Computed values

When a surface Ru atom (bonded to 6 Al and 4 Ru, and to O of the adsorbate; 0.1 Å above the adsorbate-free surface's top heavy atom) beside intact adsorbed iPrOH on clean (110) surface of RuAl (adsorption density 1.00 nm⁻²) is calculated with r²SCAN+rVV10, the shortest bond length Ru-Al is 2.58 Å, the longest bond length Ru-Al is 2.64 Å, the shortest bond length Ru-Ru is 2.97 Å, the longest bond length Ru-Ru is 3.04 Å and the bond length Ru-O (to the adsorbate) is 2.26 Å.